Formula & Symmetry & Theory & Remark & Formation enthalpy [eV per atom] \\
\hline
Zn₃Zr₃N & Fd3̄m & WC & doubtful: it includes the strain energy of another functional's geometry & -0.95 \\
NbV₂TiO₈ & Pm & optB88-vdW & - & -2.80 \\
CaPtCuGa2 & P4/nmm & PBEsol & - & -0.61 \\
Cd₃Zn₃SeSTe₄ & Cm & r2SCAN & - & -0.61 \\
Zn₆Cu₆Mg & P6/mmm & HSE06 & doubtful: it includes the strain energy of another functional's geometry & -0.08 \\
NiPdCo₄Fe₆ & P4mm & PBEsol & - & 0.01 \\
Ta3Cu2Al3 & P3m1 & HSE06 & doubtful: it includes the strain energy of another functional's geometry & -0.02 \\
Y7ScO12 & Pm & HSE06 & - & -3.59 \\